First-principles data

| Compound | Space group | System | Method | Remark | Result |
|---|---|---|---|---|---|
| OH-terminated amorphous Al2O3 (7.2 OH nm⁻²) | - | imidazole adsorbed, 1.11 nm² cell | r2SCAN+rVV10 | one patch of a glass that a learned potential made; the slab has a lower form | nearest-neighbor distance from the molecule's N to surface Al 2.00 Å; sum of the Bader net atomic charges over the adsorbed molecule 0.03 e |
| ZrO2(-111) (monoclinic, hydroxylated, bridging OH at 4.5 nm⁻²) | - | N atom (in C9H24N3Zr; bonded to 2 C and Zr, and to Zr of the surface; one of 2 alike) of the adsorbed product of the step O-H* + Zr(NEtMe)4 → O-Zr(NEtMe)3* + HNEtMe, coverage 0.75 per nm² | r2SCAN+rVV10 | the product may have lower forms | N-C bond distance 1.47 Å; N-Zr bond distance 2.18 Å; adsorbate–surface N–Zr bond length 2.55 Å; z coordinate relative to the highest non-hydrogen atom of the slab without adsorbate 1.1 Å |
| α-quartz SiO2 | - | Hf(Si)-H(i), charge -1, atom: Si with 4 O at 1.63 to 1.67 Å and 1 H at 1.77 Å, 1.8 Å from the defect | r2SCAN ΔSCF | such values missed their lab check; the frozen core may make Si's shifts 10 to 20% too large | Si 2p binding energy shift with respect to the pristine bulk -1.84 eV; initial-state term of ΔEB(Si 2p) (defective minus perfect crystal) -1.51 eV; screening contribution to the Si 2p binding-energy shift with respect to the pristine crystal -0.33 eV |
| amorphous InGaZnO4 (a-InGaZnO4) | - | O atom (bonded to 1 In, 1 Ga and 2 Zn at 1.85 to 2.24 Å), defect-free, quenched sample 2 | LAK on r2SCAN geometries | such values missed their lab check; a learned potential made the glass; the sign means little, as η is near 1 | ¹⁷O C_Q -2.57 MHz |
| formation of [Si(C4H4O5)(OH)2(H2O)] and H2O from [Si(OH)4] and C4H6O5 in aqueous solution | - | ligand, in any protonation state: L-malate | PBE0-D3(BJ)/SMD//B3LYP-D4 with 12 explicit outer waters | not checked against measurements, and ωB97M-V/SMD's mean absolute error on binding constants is 1.8 log units | base-10 logarithm of the equilibrium constant at 25 °C -3.1 |
| Pt7Cu | Fm-3m | - | RPBE + Boltzmann transport | the same calculation in r2SCAN missed its lab check | phonon-limited electron mean free path at 295 K, calculated as ρλ divided by the phonon-limited resistivity 4.96 nm; λe (current-weighted, T = 295 K) 6.26 nm |
| tetragonal YAu2 | I4/mmm, #139 | (111) top surface, current in that plane and perpendicular to [1-10], single crystal with fully diffuse surfaces | r2SCAN + a Boltzmann size-effect model | not checked against measurements; its bulk resistivity comes from a calculation that missed its lab check | square-wire resistivity at 295 K and 5 nm linewidth 33.7 μΩ·cm; square-wire resistivity at 295 K and 10 nm linewidth 21.5 μΩ·cm; square-wire resistivity at 295 K and 20 nm linewidth 15.3 μΩ·cm |
| 5-atom silver nucleus on the clean GaN(10-10) surface | - | unreacted with the surface | rev-vdW-DF2 | the same calculation in r2SCAN+rVV10 missed its lab check | energy of the heaped or upright form less the flat-lying form 0.11 eV |
| reaction SiH2Cl2* → SiHCl2* + H* on Si-terminated CoSi2(111) precovered with 5.4 SiCl per nm² | - | 1.12 nm² cell | harmonic transition-state theory on RPBE//rev-vdW-DF2 | the reactant is unbound in this method, so this means little | log10 of the forward rate constant in s⁻¹ at 200 °C 1.8; log10 of the forward rate constant in s⁻¹ at 300 °C 3.6; log10 of the forward rate constant in s⁻¹ at 400 °C 4.8 |
| a free-standing (010) film of 3 cation layers cut from monoclinic (P21/c) HfO2 | - | bare | one-shot HSE06 on r2SCAN+rVV10 orbitals and geometries | not checked against measurements; it may have no barrier to the lower form; only metastable; the k-mesh can miss a band edge | Eea relative to the bulk conduction-band edge (mean of both sides) 3.16 eV |
| W(110) (clean surface) | - | MoOCl4 adsorbed on a full inhibitor layer of acetic acid (bound by AcOH → C2H3O2* + ½ H2; 7.4 per nm²), less one molecule per cell,, 1.48 nm² cell | transition-state theory on rev-vdW-DF2//r2SCAN+rVV10 | not checked against measurements; each molecule is taken to wait as the bound ion; the adsorbed precursor is ionized, so this holds only at about one per cell; with estimated vibrations | kB T² d ln k_des/dT for molecular desorption at 400 °C 1.92 eV; log10(k_des/s⁻¹) for molecular desorption at 250 °C -2.0; log10(k_des/s⁻¹) for molecular desorption at 400 °C 2.2; log10(k_des/s⁻¹) for molecular desorption at 550 °C 4.8 |
| electron-impact dissociative attachment of BHCl2 gas forming BHCl and Cl⁻ | - | - | r2SCAN-D4//ωB97X-D3(BJ) | not checked against measurements | reaction threshold energy from thermochemistry at 0 K 1.53 eV |
| Ru(0001) (clean surface) | - | HfCl4 adsorbed on a full inhibitor layer of methanesulfonic acid (bound by MeSO3H → CH3SO3* + ½ H2; 5.7 per nm²), less one molecule per cell,, 1.57 nm² cell, gas at 10 Pa | transition-state theory on r2SCAN+rVV10 | not checked against measurements; a better pose may have been missed; the inhibitors move aside, over an unknown barrier; with estimated vibrations | log10(θ) at adsorption-desorption equilibrium for the intact molecule, 250 °C, reactions ignored -0.4 |
| amorphous Ga-Zn oxide (Ga:Zn = 2:1) | - | Zn atom (bonded to 4 O; 3.45 Å from the defect) at an O vacancy holding one H (charge -1; as H on metal; the missing O was bonded to 3 Ga; nearest metals Ga at 1.4 Å, Ga at 1.6 Å, Ga at 2.2 Å, Ga at 3.4 Å and Zn at 3.4 Å) | LAK on r2SCAN geometries | such values missed their lab check; a learned potential made the glass; metals trap two of the electrons, and in HSE06 such forms are almost never as stable as charge +1 | QCC C_Q for Zn-67 -19.2 MHz |
| antiparallel bilayer of GaS in AbbA CbbC stacking | - | sites lettered from the bottom, anions in capitals | rev-vdW-DF2 | not checked against measurements; sensitive to the choice of valence shells | energy relative to AbbA BaaB stacking -0.61 meV per unit cell; interlayer spacing d (between the facing atomic planes) 3.101 Å |
| polar o-ZrO2 co-doped on the cation sublattice with Al (6.25%) and W (3.12%) | - | stress-free, one quasi-random Zr29Al2WO64 cell, single domain, axis 1 the long one and 3 along the polarization as counted from fluorite | HSE | not checked against measurements | 33 component of the piezoelectric stress tensor e -2.08 C/m²; 31 component of the piezoelectric stress tensor e -2.94 C/m²; 32 component of the piezoelectric stress tensor e -2.19 C/m²; 15 component of the piezoelectric stress tensor e -0.52 C/m²; 24 component of the piezoelectric stress tensor e 0.77 C/m² |
| the reaction Rh(acac)3(g) + 5/2 SiH2Cl2(g) → RhSi(s) + 3 CH3CCH(g) + 3/2 SiCl2(g) + 3 CH2CO(g) + 2 HCl(g) + 3 H2O(g) | - | acac: acetylacetonate | ωB97M(2) with measured sublimation enthalpies and rev-vdW-DF2's formation energy of the solid | the same calculation in ωB97M-V missed its lab check | ΔHr at 298 K 10.32 eV |
| gaseous PF3⁻ | - | doublet, anion of: phosphorus trifluoride | ωB97X-D3(BJ) | the ion is at best metastable | zero-point energy 0.154 eV |
| anatase TiO2 with 1 Al for Ti and 1 F for O in 8 formula units | - | lowest arrangement found, stress-free, space group Cm, the ideal anatase cell's axes a ≤ b | PBEsol on r2SCAN+rVV10 geometries | this method missed its lab check | aa component of the electronic dielectric tensor 6.06; relative permittivity at optical frequencies for E ∥ b 6.26; ε^∞_cc 5.59 |
| dissociation AlH(Me-amd)* → AlH* + Me-amd* on the Al/Sc-terminated Al3Sc(111) surface | - | Me-amd: N,N'-dimethylacetamidinate | r2SCAN+rVV10//rev-vdW-DF2 | this method puts whole depositions too far uphill | ΔE_rxn (species adsorbed separately) 0.17 eV |
| gaseous SnMe3(vinyl)⁺ | - | doublet, cation of: trimethyl(vinyl)tin | ωB97X-D3(BJ) | - | zero-point energy 4.041 eV |
| NHNH(ads) → NHN(ads) + H(ads) on the Pt(111) surface | - | - | RPBE//rev-vdW-DF2 | - | transition-state energy relative to the adsorbed reactant 0.65 eV; ETS relative to the gas-phase reactant 0.02 eV |
| wurtzite AlN | P63mc | Ru on Al's site, net spin 1 μB at charge 0 and 2 μB at charge -1 | HSE06 + one-dimensional multiphonon theory | the spin is unsure; other routes probably dominate; such values missed their lab check badly, and real capture can be far faster | direct nonradiative multiphonon electron capture cross section at room temperature, initial charge state 0 1.4e-22 cm²; direct nonradiative multiphonon electron capture cross section at T = 150 K, initial charge state 0 1.1e-22 cm²; direct nonradiative multiphonon electron capture cross section at T = 450 K, initial charge state 0 2.9e-22 cm²; nonradiative electron capture coefficient at room temperature, direct multiphonon emission, for a center initially in charge state 0 3e-15 cm³/s; thermal activation energy of σn near 300 K, electron capture at q = 0 0.03 eV |
| Mo(NH2)(HI) adsorbed on the Mo/N-terminated (001) surface of β-Mo2N | - | - | optB88-vdW//rev-vdW-DF2 | the same calculation in rev-vdW-DF2 missed its lab check | formation energy ΔEf with respect to solid molybdenum and gaseous HI, NH3 and H2 -0.63 eV |